Computed values

When LaZnGa$_{6}$ in P4/mmm, no. 123 is calculated with r²SCAN, the real dielectric function ε$_{1}$(633 nm) is -2.3 and the ε$_{2}$ at 633 nm is 23. When Y$_{4}$PdGa$_{12}$ in Im$\bar{3}$m, no. 229 is calculated with r²SCAN, the real dielectric function ε$_{1}$(633 nm) is -5.3 and the ε$_{2}$ at 633 nm is 29. When Sc$_{6}$Mg$_{2}$ON in Fm$\bar{3}$m, no. 225 is calculated with r²SCAN, the real dielectric function ε$_{1}$(633 nm) is 6.3 and the ε$_{2}$ at 633 nm is 17. When SrCuSi$_{3}$ in I4mm, no. 107 is calculated with r²SCAN, the real dielectric function ε$_{1}$(633 nm) is 4.1 and the ε$_{2}$ at 633 nm is 20. When Rh5IrPt6 in Immm is calculated with r²SCAN, the real dielectric function ε$_{1}$(633 nm) is -29 and the ε$_{2}$ at 633 nm is 26. When IrPdSi$_{2}$ in Pmc2$_{1}$, no. 26 is calculated with r²SCAN, the real dielectric function ε$_{1}$(633 nm) is 8.6 and the ε$_{2}$ at 633 nm is 17. When Cu$_{2}$GaAl$_{2}$ in Pmmn, no. 59 is calculated with r²SCAN, the real dielectric function ε$_{1}$(633 nm) is 5.1 and the ε$_{2}$ at 633 nm is 32. When Mg$_{3}$Cu$_{8}$Ge in R3m, no. 160 is calculated with r²SCAN, the real dielectric function ε$_{1}$(633 nm) is -13 and the ε$_{2}$ at 633 nm is 20. We ran r²SCAN on SrLaGe3 in Cmcm and found that its real dielectric function ε$_{1}$(633 nm) is -2.4 and its ε$_{2}$ at 633 nm is 11. We ran r²SCAN on V5SiB2 in I4/mcm and found that its real dielectric function ε$_{1}$(633 nm) is 3.4 and its ε$_{2}$ at 633 nm is 23. When TaNb$_{5}$ in Cmmm, no. 65 is calculated with r²SCAN, the real dielectric function ε$_{1}$(633 nm) is -1.6 and the ε$_{2}$ at 633 nm is 15. We ran r²SCAN on MgIn$_{3}$Ga$_{4}$ in C2/m, no. 12 and found that its real dielectric function ε$_{1}$(633 nm) is -39 and its ε$_{2}$ at 633 nm is 27. When MgIrPdIn in F$\bar{4}$3m, no. 216 is calculated with r²SCAN, the real dielectric function ε$_{1}$(633 nm) is -6.0 and the ε$_{2}$ at 633 nm is 14. We ran r²SCAN on BaLa$_{2}$Ni in R3m, no. 160 and found that its real dielectric function ε$_{1}$(633 nm) is -5.0 and its ε$_{2}$ at 633 nm is 15. We ran r²SCAN on BaCu5P3 in Cmcm and found that its real dielectric function ε$_{1}$(633 nm) is 7.7 and its ε$_{2}$ at 633 nm is 9.6. We ran r²SCAN on TiNiH$_{3}$ in Cmcm, no. 63 and found that its real dielectric function ε$_{1}$(633 nm) is 1.2 and its ε$_{2}$ at 633 nm is 18. When RhPt in I4$_{1}$/amd, no. 141 is calculated with r²SCAN, the real dielectric function ε$_{1}$(633 nm) is -33 and the ε$_{2}$ at 633 nm is 28. We ran r²SCAN on Sc$_{5}$NiRh$_{4}$ in P4/mmm, no. 123 and found that its real dielectric function ε$_{1}$(633 nm) is -5.5 and its ε$_{2}$ at 633 nm is 9.9. When MgCo$_{6}$P$_{4}$ in P$\bar{6}$m2, no. 187 is calculated with r²SCAN, the real dielectric function ε$_{1}$(633 nm) is 5.7 and the ε$_{2}$ at 633 nm is 21. We ran r²SCAN on MgNiGe$_{3}$ in Cmmm, no. 65 and found that its real dielectric function ε$_{1}$(633 nm) is 1.5 and its ε$_{2}$ at 633 nm is 21. We ran r²SCAN on BaSrPd$_{4}$In$_{2}$ in P$\bar{6}$m2, no. 187 and found that its real dielectric function ε$_{1}$(633 nm) is -3.7 and its ε$_{2}$ at 633 nm is 7.9. We ran r²SCAN on Ni2PtAl3 in P-3m1 and found that its real dielectric function ε$_{1}$(633 nm) is 0.35 and its ε$_{2}$ at 633 nm is 6.4. When ordered Ta$_{2}$Ga$_{0.5}$Al$_{0.5}$ in P4/mcc, no. 124 is calculated with r²SCAN, the real dielectric function ε$_{1}$(633 nm) is 7.3 and the ε$_{2}$ at 633 nm is 23. We ran r²SCAN on Rh$_{3}$PtSn$_{4}$ in Pm, no. 6 and found that its real dielectric function ε$_{1}$(633 nm) is -2.7 and its ε$_{2}$ at 633 nm is 19.